[LAK on r2SCAN geometries] low-density amorphous InGaZnO4 (4.75 g/cm³), O atom (bonded to 1 In, 1 Ga and 1 Zn; 3.94 Å from the defect) at an O vacancy holding two H (charge +2; as one H on metal and a hydroxyl; the missing O was bonded to 2 In, 1 Ga and 1 Zn; nearest metals Zn at 2.0 Å, Ga at 2.1 Å, In at 2.6 Å, In at 2.7 Å and Ga at 3.3 Å) (remark: such values missed their lab check; a learned potential made the glass): ¹⁷O QCC (C_Q) = 5.17 MHz
[B2GP-PLYP-D3(BJ)//ωB97X-D3(BJ)] reaction RuCl3(g) → RuCl2(g) + Cl(g) (remark: not checked against measurements): dissociation energy at 0 K = 2.42 eV
[HSE06-D3(BJ) on r2SCAN+rVV10 geometries] one H2O molecule on free-standing pristine monolayer 1H-MoS2 (remark: r2SCAN+rVV10 missed its lab check on the few such cases measured): E_ads (physisorption, negative = bound) = -0.170 eV
[B3LYP-D4/C-PCM with no outer waters] aqueous [Cu(C7H6N2)(OH)(H2O)4]⁺, octahedral, doublet, ligand bound by 1 ring N, protonated at ring N; ligand, in any protonation state: benzimidazole: O–H bond length of the H with the most positive partial charge = 0.971 Å, zero point energy EZP = 601.1 kJ mol⁻¹, number of atoms coordinated to Cu = 6
[HSE] defect complex of Mg_In and H near the interface of amorphous HfO2 on amorphous In2O3, 3.0 Å into the amorphous In2O3 from interface 1 (remark: one site in one model; not checked against measurements): binding energy relative to interstitial H 4.9 Å into amorphous In2O3, bound positive, Fermi level at the amorphous In2O3 conduction band edge = 0.31 eV
[r2SCAN ΔSCF on r2SCAN+rVV10 geometries] α-cristobalite SiO2(101) slab with 4.9 Si-bound CH3 per nm² of surface, surface O atom (bonded to 2 Si, and to Al of the adsorbate; 1.5 Å below the adsorbate-free surface's top heavy atom) beside intact adsorbed AlCl3, coverage 0.61 per nm² (remark: its lab check passed, but had no case like this): O 1s XPS peak position on a binding-energy scale zeroed at the adsorbate-free surface's vacuum level and calibrated with one measured line = 538.32 eV, XPS chemical shift of O 1s from the substrate component = 1.50 eV, initial-state contribution to the O 1s core-level shift relative to the substrate peak = 1.77 eV, final-state contribution to the O 1s core-level shift relative to the substrate peak = -0.27 eV
[r²SCAN] iridium (Fm-3m, no. 225), substitutional-interstitial Cu-C pair (Cu on the Ir site), 108-site supercell, 3.36 Å apart, sharing 3 host neighbours, C beside 6 Ir (remark: not checked against measurements): E_bind (> 0 attractive, < 0 repulsive) = 0.246 eV
[harmonic transition-state theory on RPBE//rev-vdW-DF2] elementary step AlH3I* → AlH2I* + H* at the Al/Sc-terminated (111) surface of Al3Sc (remark: the saddle has no imaginary mode on a rigid slab): lg(k_rev/s⁻¹) at 300 °C, site-normalised, unit coverages = 7.6
[RPBE on r2SCAN geometries] metallic silver (Fm-3m, no. 225), substitutional Co on the Ag site at the maximum of the generalized stacking fault energy (GSFE) curve for 1/6[11-2] slip on the (111) plane (remark: not checked against measurements): segregation energy at the site closest to the fault plane (negative = bound) = 0.036 eV, segregation energy at the lowest-energy site near the fault (negative = bound) = 0.000 eV
[B3LYP-D4/C-PCM] HF attack on an InCl2(H2O)-NH2 cluster representing InN with In–N bond rupture in aqueous medium, 3 further explicit waters, etchant at 1 mol/L, a path on which the metal first binds the new group (remark: this method missed its lab check; the metal has fewer neighbors than in many solids, so may react far more easily than its film; the metal may hold too few waters; ωB97M-V's barriers on metals are below measured ones): ΔG at 25 °C from the lower to the upper of the two points defining the ωB97M-V barrier = 59.5 kJ mol⁻¹
[r²SCAN] Ca/Mo-codoped ZrO2 in the antipolar Pbca phase, 3.12 cation% Ca and 3.12 cation% Mo, stress-free, one quasi-random Zr30CaMoO64 cell (remark: not checked against measurements): shortest pseudocubic lattice parameter = 5.047 Å, intermediate pseudocubic lattice constant = 5.103 Å, largest of the three pseudocubic cell lengths = 5.269 Å
[r2SCAN with spin–orbit coupling] YPdZn (P-62m, no. 189), r2SCAN structure: product of bulk resistivity and electron mean free path for current along a, with constant mean free path = 20.6 ×10⁻¹⁶ Ω m², (ρ₀λ)_c, constant mean free path = 9.15 ×10⁻¹⁶ Ω m², product of bulk resistivity and electron mean free path ρ0λ (constant λ, conductivity averaged over directions) = 14.5 ×10⁻¹⁶ Ω m²
[transition-state theory on HSE06-D3(BJ)//r2SCAN+rVV10] amorphous Al2O3 with 7.2 OH per 100 Å² of surface, isopropoxodimethylaluminium adsorbed on a full inhibitor layer of (dimethylamino)trimethylsilane (bound by SiMe3(NMe2) + H* → SiC3H9* + C2H7N; 2.7 per nm²), 1.11 nm² cell (remark: not checked against measurements; one patch of a glass that a learned potential made; the slab has a lower form; with estimated vibrations): Arrhenius parameter Ea of molecular desorption at 250 °C = 1.23 eV, log10 k_des (k_des in s⁻¹) for desorption of the intact molecule at 150 °C = 8.5, log10 k_des (k_des in s⁻¹) for desorption of the intact molecule at 250 °C = 11.3
[rev-vdW-DF2 on r2SCAN+rVV10 geometries] amorphous Si2N2O, one Ne atom, at one cell's bottleneck, in a ring of 7 Si, 6 N and 1 O atoms, centred 1.86 Å from the nearest atom of the undisturbed glass, closest contact Ne to O 2.14 Å (remark: not checked against measurements; a learned potential made the glass): activation energy for permeation, from the gas phase to the top of the easiest path through the glass = 1.92 eV, ETS − E_min for diffusion (TS: highest point of the easiest path through the glass, min: lowest-energy site) = 1.69 eV
[r2SCAN + T-matrix and Boltzmann transport] beta-trisilicon tetranitride, arsenic on the silicon site (AsSi), charge +1, no free-carrier scattering, 1e20 defects/cm³, averaged over directions (remark: this method missed its lab check on dopants that give free carriers; the defect's scattering is probably a little low; this method makes the pure crystal's conductivity far too high): κph at 300 K for a 20 nm phonon-boundary scattering length = 19.6 W/m-K, κph at 300 K for a 100 nm phonon-boundary scattering length = 40.4 W/m-K, κph at 300 K for a 1000 nm phonon-boundary scattering length = 74.6 W/m-K
[r2SCAN-D4//ωB97X-D3(BJ)] gas-phase dissociation ZnH(OSiMe3) → Zn(OSiMe3) + H (remark: not checked against measurements): dissociation energy at 0 K = 3.43 eV
[transition-state theory on r2SCAN+rVV10] bare Mo(110), isopropoxodimethylaluminium adsorbed, 1.12 nm² cell, gas at 10 Pa: log10 θeq of the intact molecule at 250 °C, neglecting reactions = 0.0
[LAK on r2SCAN geometries] amorphous Ga2O3, O atom (bonded to 4 Ga; to 3 Ga without the defect; 2.13 Å from the defect) at an O vacancy (charge +2; the missing O was bonded to 3 Ga; nearest metals Ga at 1.8 Å, Ga at 2.2 Å, Ga at 2.4 Å, Ga at 2.4 Å and Ga at 3.2 Å) (remark: such values missed their lab check; a learned potential made the glass; includes a lasting rearrangement of the glass): ¹⁷O QCC (C_Q) = -3.53 MHz
[GGA-PBEsol] SrTiO3 (perovskite, 4 f.u. cell, 3 Ba in place of Sr), lowest arrangement found, stress-free, space group Pm, pseudocubic axes a ≤ b ≤ c (remark: not checked against measurements; a lower form of the perovskite cell exists; omits the quantum motion that keeps real SrTiO3 non-polar; includes local shifts around the defects): average polar displacement of Ti along a = 0.083 Å, b component of the average Ti polar displacement = 0.093 Å, c component of the average Ti polar displacement = 0.093 Å
[PBEsol (partly with r2SCAN force constants) + T-matrix and Boltzmann transport] diamond cubic elemental silicon, aluminum interstitial defect (Al_i), charge +1, no free-carrier scattering, 1e20 defects/cm³, 300 K, relaxation-time approximation (remark: the same calculation in r2SCAN missed its lab check on dopants that give free carriers; from a small supercell, whose images affect the defect strongly): 50% accumulation frequency of the lattice thermal conductivity = 1.6 THz, phonon MFP at 50% thermal conductivity accumulation = 1400 nm
[scalar-relativistic r2SCAN] isolated neutral Na–Au atom pair, lowest electronic state found, positive if the Au end is positive: μ at 1.2 Å separation = -0.01 D, μ at 1.3 Å separation = -2.12 D, μ at 1.4 Å separation = -4.19 D, μ at 1.5 Å separation = -4.69 D, μ at 1.6 Å separation = -4.97 D, μ at 1.8 Å separation = -5.31 D
[LAK on r2SCAN geometries] amorphous In-Ga-O with In:Ga = 1:2, O atom (bonded to 3 Ga; 3.79 Å from the defect) at an O vacancy (charge +2; the missing O was bonded to 4 Ga; nearest metals Ga at 2.1 Å, Ga at 2.1 Å, Ga at 2.1 Å, Ga at 2.2 Å and Ga at 3.3 Å) (remark: such values missed their lab check; a learned potential made the glass): ¹⁷O QCC (C_Q) = 5.68 MHz
[LDA + Kubo-Greenwood on PBEsol geometries] a-Ir80B20, melt-quenched, atoms at rest (remark: the same calculation in r2SCAN missed its lab check on glasses; a learned potential made the glass): residual resistivity = 104 micro-ohm cm
[r2SCAN on HSE06 geometries] monoclinic zirconium(IV) oxide, carbon on the oxygen site (CO), charge -1, spin 1/2, on the O site with 4 Zr at a mean 2.21 Å, about C1 symmetry, nucleus: Zr with 6 O at 2.07 to 2.32 Å and 1 C at 2.19 Å, 2.19 Å from the atom with the most spin (remark: this charge is never the stable one): e²qQ/h (⁹¹Zr) = -25.7 MHz, Voronoi spin population of the atom = 0.023 electrons